DFT results

gas-phase dissociative ionization e⁻ + B(NH2)(NHtBu)2 → B(NH2)(NHtBu) + NHtBu⁺ (rearranged) + 2 e⁻; PBE0-D3(BJ)//ωB97X-D3(BJ) (remark: not checked against measurements); 0 K thermochemical limit for the reaction 9.69 eV
reactant complex of the gas-phase abstraction Co(tmeda)Cl2 + NH2 → Co(CH3N(CH3)CH2CHN(CH3)CH3)Cl2 + NH3, triplet; tmeda: tetramethylethylenediamine; ωB97M-V//ωB97X-D3(BJ) (remark: not checked against measurements; spin-contaminated); H(298 K) − ΣH(free reactants, 298 K) -25.5 kJ mol⁻¹